NbVO4 [I-4m2] | DFT (LDA) (remark: doubtful: it includes the strain energy of another functional's geometry) | energy relative to the P-421m structure: 62.97 meV/atom